reaction Ir(cyclo[CH2CH2CHCHCH2CHCHCH])(MeCp)* → Ir(MeCp)* + cyclo[CH2CH2CHCHCH2CHCHCH]* on Ir(100); r²SCAN+rVV10//rev-vdW-DF2 (remark: the same calculation in rev-vdW-DF2 missed its lab check; an adsorbate's ring lies on the surface, and has nearly left its metal; close to its periodic image, so may depend on the cell's size; DFT didn't follow the whole path); transition-state energy relative to the adsorbed reactant 1.18 eV
ZrCl4 adsorbed on amorphous Si3N4 (F: 4.3 nm⁻², NH: 4.3 nm⁻²), adsorbed as the whole molecule, 0.86 per square nanometre; RPBE-D3//r²SCAN+rVV10 (remark: not checked against measurements; one small patch, and a learned potential made the glass; the surface is metastable, as it has a lower form); adsorption energy, defined as E(adsorbate/surface) − E(surface) − E(free adsorbate) -0.87 eV
hexagonal germanium dioxide, H_i defect, charge +1, C1 symmetry, local vibrational mode: the highest of 3, mainly a stretch of O-H; r²SCAN (remark: rough, as the stretch pulls hard on its neighbours); harmonic vibrational frequency 3266 1/cm; harmonic LVM frequency ω after D-for-H substitution at the defect 2382 1/cm; ω_harm (¹⁶O→¹⁸O, one O at 0.99 Å from defect H) 3255 1/cm
β-gallium oxide in C2/m, Mg_Ga-Fe_Ga complex, minimum-energy configuration at every charge state; HSE06 (remark: the supercell may bias an open shell's anisotropy; not checked against measurements); minimum eigenvalue of the elastic dipole tensor P(q = +1), electron chemical potential at the VBM (positive for a defect that expands the host) -1.7 eV; P2 (principal elastic dipole components ordered P1 ≤ P2 ≤ P3, positive = expansive), q = +1, EF = E_VBM -0.8 eV; largest principal value of the elastic dipole tensor in charge state +1 with the Fermi level at the VBM (positive for lattice expansion) -0.4 eV
hexagonal molybdenum monocarbide (MoC) in P-6m2, Be_Mo defect; r²SCAN (remark: not checked against measurements); Be impurity formation energy, referenced to bulk Be and bulk Mo 4.21 eV
orthorhombic Pmc2₁ MgZnO2 with Si at 1.3×10²¹ cm⁻³ on 6.25% of Mg sites, non-SOC calculation, ordered alloy host at its undoped r2SCAN lattice constants, periodic neutral impurity array; HSE06 on r²SCAN geometries (remark: not checked against measurements); Fermi level referenced to the CBM in the charged, jellium-compensated undoped cell with as many conduction electrons 1.690 eV
amorphous In-Zn oxide (In:Zn = 1:3), In atom (bonded to 6 O; to 5 O without the defect; 3.58 Å from the defect) at an O vacancy holding two H (charge 0; as two H on metals; the missing O was bonded to 3 In and 1 Zn; nearest metals In at 1.7 Å, Zn at 2.3 Å, In at 2.4 Å, In at 2.7 Å and In at 3.6 Å); HSE06 on r²SCAN geometries (remark: such values missed their lab check, which had only other elements; a learned potential made the glass; the sign means little, as η is near 1); ¹¹⁵In C_Q -237 MHz
a free-standing (210) film of 8 cation layers cut from antipolar orthorhombic (Pbca) Hf0.5Zr0.5O2, indexed on a 10.0 × 5.2 × 5.1 Å cell, Hf and Zr in alternate planes, with 3 H2O taken up on each face per 73 Å² cell; r²SCAN+rVV10 (remark: not checked against measurements; sensitive to the arrangement of H; the k-mesh can miss a band edge); χ (from bulk CBM, face with higher E_vac) 2.16 eV; E_vac − E_CBM(bulk) at the face with the lower vacuum level 2.08 eV
CuAu-I ordered InGaAs2 in P-4m2, In_As defect, ordered alloy, lowest-energy configuration for each charge state; HSE06 (remark: the spin is unsure; not checked against measurements); trap level Et − Ev (+2/+1) 0.06 eV; pressure coefficient of the energy separation from the VBM up to the (+2/+1) level -37 meV/GPa; rate of change with pressure of EC − ET for the (+2/+1) level 141 meV/GPa
one adsorbed bismuth atom at a step with a triangular microfacet (B type) on the (0001) surface of ruthenium; transition-state theory on RPBE with PBEsol's prefactor (remark: the same calculation in r2SCAN+rVV10 missed its lab check on barriers; the prefactor is assumed, and may be tenfold off); rate constant k(25 °C) per path for descent of the step by the exchange mechanism 2.1e-06 s⁻¹; rate constant k(100 °C) per path for descent of the step by the exchange mechanism 0.0077 s⁻¹; rate constant k(250 °C) per path for descent of the step by the exchange mechanism 89 s⁻¹; rate constant k(400 °C) per path for descent of the step by the exchange mechanism 16000 s⁻¹
a-As2Se3, one CH4 molecule, guest stationary in the most stable position of one cell, its centre 2.72 Å from the nearest atom of the empty glass, nearest guest–host pair H–Se at 3.02 Å; r²SCAN+rVV10 (remark: a learned potential made the glass); 13th highest harmonic vibrational wavenumber of the guest in the rigid glass 110 1/cm; 14th highest harmonic vibrational wavenumber of the guest in the rigid glass 90 1/cm; 15th highest harmonic vibrational wavenumber of the guest in the rigid glass 70 1/cm
SiO2 on biaxially strained Si0.5Ge0.5(001) (in-plane lattice constant of Si), Si dangling bond (backed by two Si and one Ge, a model of the Pb1 centre) near the interface, 1.0 Å into the Si0.5Ge0.5 from interface 1, total charge 0, reaction: Si• + HF → Si-F + H; LC-ωPBE + transition-state theory with a kT/h prefactor (remark: one path at one site in one model; a route with other bond changes is lower; the released atom ends up bonded, not free; not checked against measurements); decadic logarithm of the forward rate constant in 1/s, corrected for zero-point energy, at 125 °C -9.3; decadic logarithm of the forward rate constant in 1/s, corrected for zero-point energy, at 400 °C 0.0; log10 of the reverse-reaction rate per second with zero-point vibrational energy correction, 125 °C -6.1; log10 of the reverse-reaction rate per second with zero-point vibrational energy correction, 400 °C 1.9